Calculated properties

Formula & Space group & System & Method & Remark & Result \\
\hline
normal O site near the interface of an amorphous SiO$_2$ film on amorphous InGaZnO$_4$ & - & 1.5 Å into the amorphous SiO2 from interface 2, total charge +1, reaction: among the atoms of O-H, a step that breaks Ga-O, Zn-O, Zn-O and O-H and forms Ga-O and O-H & HSE06 + transition-state theory with a kT/h prefactor & one path at one site in one model; a more direct path may be much lower; an end point may not be fully relaxed; more than one step, with one saddle converged; not checked against measurements & log10 of the zero-point-corrected reverse rate per second (at 125 °C) -0.1; log10 of the zero-point-corrected reverse rate per second (at 400 °C) 5.4 \\
initially bare α-Al2O3(0001), after adsorbing 2.9 HCl per nm² & - & removal of one surface atom as AlCl3(g), 1.37 nm² cell & HSE06//r²SCAN+rVV10 & not checked against measurements; an upper bound & removal energy (at the easiest site found, with any ligands taken from the surface) 6.53 eV \\
Ge2O≡Si• center near the interface of HfO$_2$/SiO$_2$ with Si$_{0.75}$Ge$_{0.25}$(001) coherently strained to Si & - & 0.4 Å into the Si0.75Ge0.25 from interface 4, the lower (001) face of Si0.75Ge0.25 against SiO2, total charge -1, reaction: Si-H + H in a bond of the channel → bare Si + H2 & HSE06 + transition-state theory with a kT/h prefactor & one path at one site in one model; the bonds that change differ from those named; this method missed its lab check & log10 of the zero-point-corrected forward rate per second (at 125 °C) -4.7; log10 of the zero-point-corrected forward rate per second (at 400 °C) 2.7 \\
cubic Ir (iridium) & Fm-3m & N interstitial at the (111) CTB & RPBE on r²SCAN geometries & not checked against measurements & segregation energy (on the lowest site in the fault, negative if bound) -0.022 eV \\
the intermediate in the aqueous cleavage of the Ge-Ge bond of GeH2(GeH3)-GeH3 (a cluster model of germanium) by water (helped by ethylenediamine) & - & 3 further explicit waters, etchant at 1 mol/L, direct path with no adduct; at this point: with the bond broken and a new group on the center & B3LYP-D4/C-PCM & - & Ge-Ge distance (bond to the leaving group) 4.483 Å; Ge-O distance (new bond) 1.840 Å; angle between the new bond and the bond to the leaving group 41 degrees \\
monoclinic gallium oxide & - & N$_{\mathrm{O}}$-V$_{\mathrm{Ga}}$ pair, charge +3, spin 1/2, on the Ga site with 4 O at a mean 1.84 Å and the O site with 3 Ga at a mean 1.91 Å, about Cs symmetry, nucleus: Ga with 5 O at 1.89 to 2.03 Å, 3.27 Å from the atom with the most spin, mean of 2 alike & r²SCAN on HSE06 geometries & - & quadrupole coupling eQVzz/h of ⁶⁹Ga 18.4 MHz; net spin on the atom (in its Voronoi cell) 0.003 electrons \\
an isolated pair of neutral Ti and Sb atoms & - & lowest electronic state found & scalar-relativistic r²SCAN & - & highest occupied orbital energy (0.25 Å apart) -3.90 eV; highest occupied orbital energy (0.3 Å apart) -4.92 eV; highest occupied orbital energy (0.35 Å apart) -5.43 eV; highest occupied orbital energy (0.4 Å apart) -5.10 eV; highest occupied orbital energy (0.45 Å apart) -4.91 eV; highest occupied orbital energy (0.5 Å apart) -4.72 eV \\
reaction Cu(dmap)2* → Cu(dmap)* + dmap* on Al-terminated θ-CuAl2(001) precovered with 3.8 CH3 per nm² & - & 1.83 nm² cell, dmap: 1-dimethylamino-2-propoxide & harmonic transition-state theory on r²SCAN+rVV10//rev-vdW-DF2 & the same calculation in rev-vdW-DF2 missed its lab check on clean surfaces' barriers; the surface itself rearranges; the layer rearranges into a higher form than its reference, and a lower one may exist; the saddle has no imaginary mode on a rigid slab; the search may have missed a lower arrangement of the layer; may be too fast, as any rise to the separated fragments isn't counted & log10 of the forward rate constant in s⁻¹ (200 °C) 12.2; log10 of the forward rate constant in s⁻¹ (300 °C) 12.3; log10 of the forward rate constant in s⁻¹ (400 °C) 12.3 \\